Calculated properties

## a-Ga₂O₃, Ga atom (bonded to 4 O; 3.34 Å from the defect) at interstitial H (charge -1; as a hydroxyl; nearest metals Ga at 2.4 Å, Ga at 2.5 Å, Ga at 2.7 Å, Ga at 3.3 Å and Ga at 3.3 Å)
HSE06 on r2SCAN geometries results
remark: such values missed their lab check; a learned potential made the glass; metals trap two of the electrons; includes a lasting rearrangement of the glass
quadrupole coupling C_Q of ⁷¹Ga: -20.1 MHz

## amorphous In-Ga oxide (In:Ga = 1:2), Ga atom (bonded to 4 O; 3.99 Å from the defect) at interstitial H (charge -1; as a hydroxyl; nearest metals Ga at 2.4 Å, In at 2.6 Å, Ga at 2.7 Å, Ga at 2.8 Å and Ga at 3.1 Å)
LAK on r2SCAN geometries results
remark: such values missed their lab check; a learned potential made the glass; metals trap two of the electrons, and in HSE06 such forms are almost never as stable as charge +1; includes a lasting rearrangement of the glass
quadrupole coupling C_Q of ⁷¹Ga: 23.0 MHz